- Mg₅Te₄Se in P3m1: HSE06 computed energy gap 2.71 eV
- BaAg6Sn2 in P4/mmm, (001) surface: r²SCAN+rVV10 E_vac − EF 2.35 eV
- Ag₂CdSiO₄ in I4̄: HSE06 computed energy gap 1.59 eV
- SmPtGa₃ in I4̄m2: r2SCAN (remark: 4f moments left out) net spin moment 0.00 Bohr magnetons per atom